Within r2SCAN+rVV10, HfO2 in the polar orthorhombic Pca2_1 phase ((011)-oriented film, ε = +3% (biaxial), monodomain, x1 along the long cell axis, x3 along P referenced to fluorite) is found to have a clamped-ion piezoelectric constant e33 of 0.59 C/m², an internal-strain part of the piezoelectric constant e33 of -2.73 C/m² and a clamped-ion elastic constant C33 of 425 GPa.
The complex formed by an O-on-N substitution and a B-on-Si substitution in β-N4Si3 (lowest formation energy configuration for each q) was studied in DD-r2SCAN (remark: not checked against measurements), where its lowest principal value of the elastic dipole (positive if it expands the crystal) (charge 0) equals -14.9 eV, its middle principal value of the elastic dipole (positive if it expands the crystal) (charge 0) equals -9.2 eV and its highest principal value of the elastic dipole (positive if it expands the crystal) (charge 0) equals 1.5 eV.
Within PBEsol, Sr-Hf co-doped wurtzite AlN with 4.17% Sr and 4.17% Hf on the cation sites (zero external stress, random alloy modelled by one Al44Sr2Hf2N48 SQS) is found to have a longitudinal sound speed along c at open circuit of 9.39 km/s.
Within transition-state theory on r2SCAN+rVV10, the reaction As-As + H2O → As-OH + H-As of one molecule with one As-As bond in As2Se3 in the amorphous state (at one 2.55 Å bond picked as typical, with the attacked As bonded to 2 Se and 1 As, and the leaving As to 2 Se and 1 As at angles of 101° and 103° to the bond) (remark: not checked against measurements; a learned potential made the glass; the attacked bond doesn't fully break; no tunnelling or back reaction) is found to have a log10 of the prefactor in s⁻¹ (including the zero-point term, 25 °C) of 14.1, a log10 of the rate constant in s⁻¹ (once the molecule is beside the bond, 400 °C) of -6.1, a log10 of the rate per bond in s⁻¹ (in equilibrium with the gas at 1 bar, 400 °C) of -8.2, a log10 of the prefactor in s⁻¹ (including the zero-point term, 400 °C) of 12.8, a log10 of the rate constant in s⁻¹ (once the molecule is beside the bond, 900 °C) of 1.5 and a log10 of the rate per bond in s⁻¹ (in equilibrium with the gas at 1 bar, 900 °C) of -2.2.
Within harmonic transition-state theory on rev-vdW-DF2, the reaction CH3C(CH3)C(CH3)CH3* → CH3C(CH2)C(CH3)CH3* + H* on Ru(10-15) (remark: this method missed its lab check on barriers) is found to have a log10 of the forward rate constant in s⁻¹ (200 °C) of 11.5, a log10 of the forward rate constant in s⁻¹ (300 °C) of 11.8, a log10 of the forward rate constant in s⁻¹ (400 °C) of 11.9, a log10 of the backward rate constant in s⁻¹ (300 °C, per site at unit coverages) of 6.0 and a log10 of the reaction probability per collision from the gas (300 °C) of 0.0.
Within DD-r2SCAN, the complex formed by the H interstitial and a Ge-on-Ga substitution in alpha-GaN (spin magnetic moments of 0 and 1 μB in charge states +2 and +1, respectively, metastable in charge state +2) (remark: one charge is never the lowest (negative U); the pair isn't bound at some charges; such values missed their lab check) is found to have a vertical photoionization energy (electron release from charge +1) of 2.59 eV and a vertical emission energy if radiative (hole capture at charge +1) of 1.11 eV.
Within harmonic transition-state theory on r2SCAN+rVV10//rev-vdW-DF2, the elementary step SiH3N(CH3)2* → N(CH3)2* + SiH3* on the Ru/Si-terminated (110) surface of RuSi in the CsCl structure type (remark: the same calculation in rev-vdW-DF2 missed its lab check on barriers; the saddle has no imaginary mode on a rigid slab; it probably has a faster way to split) is found to have a log10 of the forward rate constant in s⁻¹ (200 °C) of 1.6, a log10 of the forward rate constant in s⁻¹ (300 °C) of 3.6, a log10 of the forward rate constant in s⁻¹ (400 °C) of 5.1, a log10 of the backward rate constant in s⁻¹ (300 °C, per site at unit coverages) of 9.2 and a log10 of the reaction probability per collision from the gas (300 °C) of 0.0.
Within r2SCAN, Ag solute at the CSL-matched Cu(111)‖Ru(0001) interface (one solute per 0.72 nm² of interface, lattice-matched at 13:12 surface cells with a 16.1° twist, mismatch strain of -2.7% and -2.7% taken up by Ru) (remark: not checked against measurements; an idealized interface, with no sites tried inside the Ru) is found to have a segregation energy from a substitutional site in bulk Cu (negative if bound) (most stable site) of -0.03 eV.
oxygen-deficient Mg-doped rutile TiO2 (1 Ti-site Mg and 1 O vacancy in 8 f.u.) ((101) film strained to lattice-match SnO2, minimum-energy configuration among those sampled, P1 space group) was studied in HSE06 on r2SCAN+rVV10 geometries (remark: not checked against measurements; for one orientation of the dopants), where its calculated band gap equals 3.84 eV.
Within transition-state theory on r2SCAN+rVV10 (no better than guessing on published processes), the initial uptake of HfCl4 with no inhibitor on bare TiC(100) versus amorphous SiO2 with 4.1 OH per nm² (precursor gas at 10 Pa) (remark: this method missed its lab check on sticking probabilities; first steps on ideal surfaces, not a film's selectivity; one patch of a glass that a learned potential made; the slab has a lower form; this approach missed its lab check on selectivity; uptake on TiC(100) may be too high) is found to have a log10 of the uptake rate on TiC(100) over that on SiO2 (150 °C) of 0.0, a log10 of the uptake rate on TiC(100) over that on SiO2 (250 °C) of 0.0 and a log10 of the uptake rate on TiC(100) over that on SiO2 (350 °C) of 0.0.
Within TASK on r2SCAN geometries, GaAs (F-43m) with Ge on 3.7% of the Ga sites (8.1×10²⁰ cm⁻³) (periodic array of neutral dopants, at the undoped r2SCAN lattice, no spin-orbit coupling) (remark: not checked against measurements; its carriers are neither clearly free nor bound) is found to have an energy of the conduction valley at L relative to the band edge (undoped host) of 0.337 eV.
Within CCSD(T)//ωB97X-D3(BJ), the gas-phase dissociative ionization e⁻ + AsMe2(NCO) → AsMe2⁺ + NCO + 2 e⁻ (remark: not checked against measurements) is found to have a thermochemical threshold energy at 0 K of 11.40 eV.
Within r2SCAN-D4//ωB97X-D3(BJ), the gas-phase ion-pair formation e⁻ + GeMe(OH) → GeMe⁺ + OH⁻ + e⁻ (remark: not checked against measurements) is found to have a thermochemical threshold energy at 0 K of 9.84 eV.
Within LDA, O-deficient, B-doped monoclinic Hf0.5Zr0.5O2 (P21/c), 6.25% of cation sites holding B and 1.56% of O sites empty for charge neutrality (zero external stress, random alloy modelled by one Hf15Zr15B2O63 SQS) (remark: not checked against measurements) is found to have an energy relative to the polar Pca21 phase of -44.6 meV per formula unit.
An O atom (bonded to 2 Al at 1.72 to 1.74 Å with an angle of 123°; 4.3 Å into the amorphous Al2O3 from the electrode's outer plane) in a stack of a-Al2O3 between two TaN(001) contacts (4.8 extra O/nm²) was studied in r2SCAN ΔSCF (remark: atoms' shifts narrowly missed their lab check; one small model of the interface; the stack has a lower, rebuilt form; the oxide's binding energies are probably too high), where its core-level O 1s binding energy (from the Fermi level, calibrated to one measured line) equals 530.80 eV.
Within HSE06 on r2SCAN geometries, an O atom (bonded to 1 In and 2 Ga; 3.56 Å from the defect) at an O vacancy holding one H (charge -1; as H on metal; the missing O was bonded to 3 In; nearest metals In at 1.7 Å, In at 2.1 Å, In at 2.3 Å, Ga at 3.0 Å and Zn at 3.1 Å) in amorphous InGaZnO_x (In/Ga/Zn molar ratio 4/2/3) (remark: such values missed their lab check; a learned potential made the glass; it may ionize in a larger cell; metals trap two of the electrons, and in HSE06 such forms are almost never as stable as charge +1) is found to have a quadrupole coupling C_Q of ¹⁷O of 5.60 MHz.
gaseous IrCp(CO)(OH2) (name: aqua(carbonyl)(cyclopentadienyl)iridium) was studied in ωB97X-D3(BJ), where its shortest Ir-C distance (center to ligand) equals 1.826 Å, its longest Ir-C distance (center to ligand) equals 2.306 Å, its Ir-O distance (center to ligand) equals 2.199 Å, its C-Ir-Cp angle equals 139 degrees, its C-Ir-O angle equals 91 degrees and its Cp-Ir-O angle equals 130 degrees.
RuO4 adsorbed on a full inhibitor layer of (dimethylamino)dimethyl(octyl)silane (bound by SiMe2(nOct)(NMe2) + H* → SiC10H23* + C2H7N; 0.7 per nm²) on methylated amorphous SiO2 with 2.8 × 10¹⁴ Si-CH3/cm² and 1.4 × 10¹⁴ OH/cm² (SiOCH model) (lateral cell area: 1.45 nm²) was studied in transition-state theory on rev-vdW-DF2//r2SCAN+rVV10 (remark: not checked against measurements; one patch of a glass that a learned potential made; the slab may have a lower form; with estimated vibrations), where its log10 of the rate constant of molecular desorption in s⁻¹ (150 °C) equals 12.7.
Within r2SCAN, a Nb-on-Al substitution in tetragonal Al2Cu (I4/mcm) is found to have a relaxation volume (192-site supercell) of 2.1 Å³, a distance from the defect atom to the nearest Al atom of 2.64 Å and a displacement of the Nb defect atom from the center of its site of 0.64 Å.
Within r2SCAN, a vacancy of Ga in InGaZnO4 (P2/m) (with its cations ordered, net spin 0 μB at charge -1 and 1 μB at charge -2, in a metastable form at charge -1) (remark: one charge is never the lowest (negative U); the same atoms are lower as another defect; a lower electronic state was found; less sure for a partly filled level) is found to have a mass-weighted displacement ΔQ between the charge states (-1/-2) of 0.80 amu^½ Å and a largest displacement of an atom between the charge states (-1/-2) of 0.04 Å.
gaseous InCl2 (name: indium dichloride) was studied in ωB97X-D3(BJ), where its Hirshfeld charge on the In atom equals 0.52 e, its Hirshfeld charge on each Cl atom equals -0.26 e, its Hirshfeld spin population on the In atom equals 0.68 and its Hirshfeld spin population on each Cl atom equals 0.16.
Within RPBE//r2SCAN+rVV10, the removal of one surface atom as SiF2(g) on initially clean Si(100)-p(2×2) with buckled dimers after adsorption of 1.7 HF molecules per nm² (lateral cell area of 1.18 nm²) (remark: not checked against measurements; an upper bound) is found to have a removal energy (at the easiest site found, with any ligands taken from the surface) of 4.60 eV.
the Cl_O defect in a-Ga-Zn-O (Ga/Zn = 1/5) (mean of the values at the individual sites) was studied in DD-PBE0 (remark: a learned potential made the glass; not checked against measurements; some of its traps are shallow in r2SCAN, and may ionise in a larger cell), where its transition level below conduction band (+1/-1) equals 0.24 eV.
Within RPBE, a Mg-on-Rh substitution in cubic AlRh (Pm-3m) (remark: not checked against measurements) is found to have a formation energy relative to that of Mg's most stable site (extreme Rh-rich limit, where a native defect costs no energy) of 3.78 eV, a formation energy relative to that of Mg's most stable site (extreme Al-rich limit, where a native defect costs no energy) of 0.76 eV and a formation energy relative to that of Mg's most stable site (chemical potentials midway between their two extremes) of 2.27 eV.